acetylacetone (enol) adsorbed on Si(111), with one H on each top Si atom, adsorbed without dissociation, 0.87/nm² / RPA+rSE@PBEsol//r²SCAN+rVV10 (remark: not checked against measurements; at best metastable, as a reacted form is lower in r2SCAN+rVV10) / adsorption energy (negative if bound): -0.35 eV
Au atom adsorbed on the surface of a freestanding 1T-ZrS₂ monolayer / HSE (remark: such sites, shapes and spins missed their lab check) / M_tot (spin only, q = +1): 0.0 Bohr magnetons / nearest-neighbor Au–S distance in charge state +1: 2.27 Å / vertical distance of Au above the outermost atomic plane, charge +1: 0.72 Å / Bader charge of the Au atom in charge state +1: 0.09 e / M_tot (spin only, q = -1): 0.0 Bohr magnetons / nearest-neighbor Au–S distance in charge state -1: 2.44 Å
clean W(110) surface, surface W atom (bonded to 10 W, and to F of the adsorbate; level with the adsorbate-free surface's top heavy atom; one of 4 alike) beside the adsorbed product of the step WF6 → WF5* + F*, coverage = 0.88/nm2 / PBEsol ΔSCF on r²SCAN+rVV10 geometries (remark: its lab check passed, but had no case like this; the product may have lower forms) / Fermi-referenced W 4f7/2 XPS binding energy calibrated to a single measured peak: 31.43 eV / EB(W 4f7/2) − EB(substrate W 4f7/2): 0.04 eV
gas-phase dissociative electron attachment e⁻ + MoCl2(OMe) → MoCl(OMe)⁻ + Cl / CCSD(T)//ωB97X-D3(BJ) (remark: not checked against measurements) / 0 K thermochemical threshold energy: 2.71 eV
the gas-phase dissociation MeNO2⁺ → NO2 + CH3⁺, parent molecule: nitromethane / ωB97M-V//ωB97X-D3(BJ) (remark: not checked against measurements) / fragmentation energy at 0 K: 1.26 eV
TiO₂ in the rutile structure with La on 1 of the Ti sites and H on 1 of the interstitial sites in 16 formula units, energetically most favorable arrangement found, stress-free (P1), referred to the ideal rutile cell with a ≤ b / r²SCAN+rVV10 (remark: not checked against measurements; the rutile cell is partly reconstructed; the rutile cell can't hold a distortion that may lower it) / length of lattice vector a: 4.597 Å / unit-cell edge length b: 4.674 Å / cell parameter along the c axis: 3.016 Å / volume per formula unit: 32.39 Å3 / greatest deviation of any interaxial angle from 90°: 1.1 deg
hexagonal GaN, Zr_Ga, charge +1, atom: Ga with 4 N at 1.93 to 1.97 Å, 3.3 Å from the defect / HSE06 ΔSCF on r²SCAN geometries (remark: such values missed their lab check, which had only other elements) / binding-energy shift of the Ga 2p photoemission peak from its position in the defect-free material: 0.46 eV
gas-phase reaction HfCpCl3 + Si(OH)(OSiH3)3 → Hf(OSi(OSiH3)3)Cl3 + CpH, second reactant: a molecular model of a lone silanol; surface modeled: silica / transition-state theory with Eckart tunneling on ωB97M-V//ωB97X-D3(BJ) (remark: not checked against measurements; another of the model's groups binds in the highest saddle, which may lie too low) / log10(k∞/cm³ molecule⁻¹ s⁻¹) at 100 °C: -25.5 / log10(k∞/cm³ molecule⁻¹ s⁻¹) at 200 °C: -24.1 / log10(k∞/cm³ molecule⁻¹ s⁻¹) at 300 °C: -23.1 / log10(k∞/cm³ molecule⁻¹ s⁻¹) at 400 °C: -22.4
bare Cu(111) surface, ordered monolayer of the carboxylic acid C19H38O2 (R-COOH → RCOO* + ½ H2, R = octadecyl) / BEEF-vdW on rev-vdW-DF2 geometries (remark: this kind of calculation missed its lab check) / surface coverage that minimizes the energy per molecule (out of 3.64, 4.55 and 5.21): 5.21 molecules/nm²
β-Si3N4 [P63/m], C on Si's site next to interstitial H, net spin 0 μB at charge +1 and 1 μB at charge 0 / DD-r²SCAN (remark: one charge is never the lowest (negative U); such values missed their lab check) / vertical emission energy for radiative electron capture at charge state +1: 2.50 eV / vertical absorption energy for exciting an electron from the defect at charge 0 to the conduction band: 4.90 eV / vertical emission energy for recombination of a valence band hole with the defect in charge state 0: 2.05 eV / vertical optical ionization energy, hole to the valence band, initial charge state +1: 4.45 eV
reaction chain-C6* → CCCCC* + C* on Al-terminated θ-CuAl2(001), chain-C6: a chain of bare carbon atoms / rev-vdW-DF2 (remark: not checked against measurements; the surface itself rearranges) / ΔE_rxn (species adsorbed separately): -0.01 eV
amorphous AlOF, top Al atom (originally bonded to 4 F and 2 O) carrying 2 H (the surface has 2 F fewer), in a rebuilt form of the surface, 1.39 nm² cell / r²SCAN+rVV10 (remark: a state may be metastable; one site of one small amorphous model) / Bader partial charge on the aluminum atom: 2.51 e / Q_Bader(ligands, total): -1.52 e / outward displacement of the Al atom: 0.02 Å / shortest Al–surface bond length: 1.83 Å / CN of Al to the surface (remaining bonds, excluding ligands): 4
clean Ru(0001) vs. amorphous HfO₂ with 6.7 OH/nm², initial uptake of HfCl4 after the inhibitor 2,2,6,6-tetramethyl-3,5-heptanedione (enol) (100 Pa; a full layer wherever it stays), at 10 Pa precursor / transition-state theory on rev-vdW-DF2//r²SCAN+rVV10 (no better than guessing on published processes) (remark: this method missed its lab check on sticking probabilities; first steps on ideal surfaces, not a film's selectivity; one patch of a glass that a learned potential made; the limits are for a further step that takes 1 s or no time; this approach missed its lab check on selectivity; uptake on Ru(0001) is rough) / lower limit of the common logarithm of the Ru(0001)-to-HfO₂ uptake-rate ratio at 150 °C: 8.1 / maximum log10 ratio of uptake rates, Ru(0001) over HfO₂, at 150 °C (upper bound): 11.0
trimethyl(pyrrolidino)silane adsorbed on bare α-MoO3(010), adsorbed without dissociation, 0.77/nm² / RPBE-D3//r²SCAN+rVV10 (remark: not checked against measurements; the gap nearly closes, so it's sensitive to the cell and method; at best metastable, as a reacted form is lower in r2SCAN+rVV10) / adsorption energy (negative if bound): -0.87 eV
otherwise clean GaAs(001)-c(4×4)α, reaction H* + H* → H2(g) (recombinative desorption) at the two atoms of one dimer (Ga-H and As-H), at the center dimer of a dimer block, 1.28 nm² supercell / transition-state theory on r²SCAN+rVV10 (remark: this method missed its lab check on barriers; the surface rearranged as it relaxed) / log10 of the rate constant in s⁻¹ at 400 °C: 3.8 / log10 of the rate constant in s⁻¹ at 550 °C: 5.5 / log10 of the rate constant in s⁻¹ at 700 °C: 6.7
Cl diffusion along the bcc Mo Σ3[11̄0](112) STGB / RPBE (remark: the same calculation in r2SCAN missed its lab check) / energy barrier for Cl interstitial or interstitialcy migration along [11̄0]: 1.06 eV / energy barrier for Cl interstitial or interstitialcy migration along [111̄]: 1.07 eV
cubic ordered Mg₀.₅Cd₀.₅Ag [Fm3̄m], r2SCAN-relaxed structure / r²SCAN with spin–orbit coupling / ballistic-limit conductance per cross-sectional area, current crossing the (001) plane: 0.796 ×10¹⁵ S/m² / ballistic-limit conductance per cross-sectional area, current crossing the (110) plane: 0.781 ×10¹⁵ S/m² / ballistic-limit conductance per cross-sectional area, current crossing the (111) plane: 0.821 ×10¹⁵ S/m²
amorphous InGaZnO₄ containing an Cl_i defect, at a site where it relaxes in charge state -1 to a chloride ion with Cl–Zn bond lengths of 2.48, 2.55 and 2.57 Å, Fermi level at the CBM, relative to ½Cl₂ / HSE06 (relaxed in HSE06) (remark: a learned potential made the glass; not checked against measurements; one site in one model) / defect formation energy, q = -1: -0.40 eV
SiOCH model surface of methylated a-SiO₂ (2.8 Si-CH₃/nm², 1.4 OH/nm²), reaction O-H* + MoF6 → O-MoF5* + HF, surface cell area 1.45 nm² / HSE06-D3(BJ)//r²SCAN+rVV10 (remark: r2SCAN+rVV10 missed its lab check on barriers; one patch of a glass that a learned potential made; the slab may have a lower form) / ETS − EIS, with the adsorbed state as initial state (IS): 0.99 eV / ETS relative to the separated reactants: 0.43 eV
adsorbed CH₃CH₂O on a ruthenium (0001) surface already covered with 1.3 ethylbenzene molecules per square nanometer, 1.59 nm² cell, PhEt: ethylbenzene / rev-vdW-DF2 / minimum adsorbate–surface O–Ru distance: 2.16 Å / adsorbate C–H bond length: 1.10 Å / d(C–C) in the adsorbate: 1.51 Å / adsorbate C–O bond length: 1.44 Å
the reactant complex of the gas-phase ligand exchange MoO2F2 + BH3 → MoH(O)2F + BH2F, singlet / ωB97X-D3(BJ) / separation of the boron and fluorine atoms between which the reaction forms a bond: 3.30 Å / B-F MBO (bond formed on reaction): 0.00
gas-phase dissociation TeH(vinyl)⁻ → Te(vinyl) + H⁻ / ωB97M-V//ωB97X-D3(BJ) (remark: not checked against measurements; the ion is at best metastable) / fragmentation energy at 0 K: 1.55 eV
a-In-Ga-O (cation ratio In:Ga = 1:2), Ga atom (bonded to 5 O; to 4 O without the defect; 3.82 Å from the defect) at interstitial H (charge -1; as a hydroxyl; nearest metals Ga at 2.4 Å, In at 2.5 Å, In at 2.8 Å, Ga at 2.9 Å and Ga at 3.0 Å) / HSE06 on r²SCAN geometries (remark: such values missed their lab check; a learned potential made the glass; it may ionize in a larger cell; metals trap two of the electrons, and in HSE06 such forms are almost never as stable as charge +1) / ⁷¹Ga quadrupolar coupling constant C_Q: -26.0 MHz
chlorinated α-Al₂O₃(0001) (terminal Cl: 5.1 nm⁻², bridging OH: 5.1 nm⁻²), etch step *AlCl + HCl(g) → *AlCl-Cl + H (on 1 Cl) (HCl splitting its H-Cl bond), cell area 1.37 nm² / rev-vdW-DF2//r²SCAN+rVV10 (remark: not checked against measurements) / pre-reaction adsorption energy (negative = favorable): -0.16 eV / energy of the same dissociation (from the separated reactants to its lowest product found, which may be bonded otherwise than in the equation): -0.16 eV
PtAl2 [Fm-3m], fluorite-type structure, in tension along [100], other stresses relaxed / r²SCAN (remark: past the first instability in r2SCAN) / bond length d of the most stretched Al–Al pair at a tensile strain of 25%: 3.687 Å / bond length d of the most stretched Al–Al pair at a tensile strain of 27.5%: 3.761 Å / bond length d of the most stretched Al–Al pair at a tensile strain of 30%: 3.834 Å / bond length d of the most stretched Al–Al pair at a tensile strain of 32.5%: 3.908 Å / bond length d of the most stretched Al–Al pair at a tensile strain of 35%: 3.982 Å / bond length d of the most stretched Al–Al pair at a tensile strain of 37.5%: 4.056 Å
gaseous TiFCl2⁺, cation of: dichlorofluorotitanium / ωB97M-V//ωB97X-D3(BJ) / ground-state multiplicity: 1
gaseous ZnI, name: zinc monoiodide / PBE0-D3(BJ)//ωB97X-D3(BJ) (remark: not checked against measurements) / vertical ionisation energy (VIE): 8.38 eV / adiabatic ionisation potential (AIP): 8.35 eV / AEA: 2.23 eV
hydroxylated monoclinic HfO₂(1̄11) surface (2.3 terminal OH/nm², 2.3 bridging OH/nm²), C atom (bonded to 2 H and 2 C; one of 2 alike) of intact adsorbed BuOH, coverage = 0.76/nm2 / PBEsol ΔSCF on r²SCAN+rVV10 geometries (remark: not checked against measurements) / core-level C 1s binding-energy shift (relative to C bonded to 2 H and 2 C in gaseous BuOH, 1.51 and 1.52 Å from its heavy neighbours): -0.08 eV
amorphous multicomponent oxide with In, Ga and Zn cations in a mole ratio of 2:2:1, Ga atom (bonded to 4 O; 3.96 Å from the defect) at interstitial H (charge +1; as a hydroxyl; nearest metals Ga at 2.3 Å, Ga at 2.3 Å, Zn at 2.4 Å, Zn at 2.5 Å and In at 2.6 Å) / r²SCAN (remark: not checked against measurements; a learned potential made the glass; includes a lasting rearrangement of the glass; without the cell's charged background, about 0.2 eV higher per unit of positive charge; with the core hole its sign may differ) / initial-state chemical shift of the Ga 1s binding energy from its mean in the defect-free film: -0.20 eV / change in the atom's initial-state Ga 1s binding energy on introducing the defect: -0.05 eV
tetragonal NbAs [I4₁md], free-standing 1.13 nm thick (112) film, 10-atomic-layer slab, asymmetrically terminated, topmost layer Nb / PBEsol on rescaled r²SCAN geometries (remark: this method missed its lab check on elements' work functions) / average work function of the top and bottom surfaces: 4.18 eV
gaseous RuF3(NH2)⁺, doublet, cation of: amidotrifluororuthenium / B2GP-PLYP-D3(BJ)//ωB97X-D3(BJ) / E_elec(S = 3/2) − E_elec(S = 1/2): 0.86 eV
cubic ordered InAs₀.₂₅P₀.₇₅ [P4̄3m], Alᵢ, ordered alloy, elemental reference states for all atomic chemical potentials / HSE (remark: a lower state may be missing; not checked against measurements) / defect formation energy at mid-gap: 1.56 eV / defect charge state q (EF at midgap): 3 e / formation energy at the VBM for charge state +3: -0.16 eV / formation energy at the VBM for charge state +2: 0.54 eV / formation energy at the VBM for charge state +1: 1.58 eV